Within r2SCAN+rVV10, BiSnPd2Ba in P2_1/m is found to have an interband imaginary permittivity ε″ at 3 eV of 7.9 and an interband imaginary permittivity ε″ at 5 eV of 7.2. SnAgLaSe3 in Pnma was studied in r2SCAN+rVV10, where its cell volume per atom equals 26.1 A^3/atom. Within r2SCAN shifted to the HSE06 gap + SOC, Pb3CaBr8 in R-3m is found to have a static refractive index n(0) of 2.14, a high-frequency relative permittivity of 4.56, a RI at 589 nm of 2.25, a long-wavelength birefringence of 0.099, a Δn at 589 nm of 0.118 and a V-number of 12. InAu2FeO6 in C2/c was studied in r2SCAN+U, where its highest spin moment in any atom-centred sphere equals 3.98 μB. Within DFT (r2SCAN), Al3IrZr2 in P6_3/mmc is found to have a mean Bader charge on zirconium atoms of 1.23 e, a mean Bader charge on iridium atoms of -4.38 e and a mean Bader charge on aluminum atoms of 0.64 e. Within r2SCAN+rVV10, TiPu2Na2Se6 in C2/m is found to have a minimum Ti–Se interatomic distance of 2.60 Å, a minimum Pu–Se interatomic distance of 2.88 Å and a minimum Na–Se interatomic distance of 2.95 Å. Within r2SCAN+rVV10, K3InBi2 in Ibam is found to have a number of electrons in occupied 3p states per K atom of 6.0, a DOS-weighted average of E − E_VBM over occupied K 3p states of -14.79 eV, a number of electrons in occupied 5s states per In atom of 1.2, a DOS-weighted average of E − E_VBM over occupied In 5s states of -4.91 eV, a number of electrons in occupied 5p states per In atom of 1.9 and a number of electrons in occupied 6s states per Bi atom of 1.7. RuCoScY in F-43m was studied in DFT (r2SCAN), where its ΔE_f equals -0.28 eV/atom.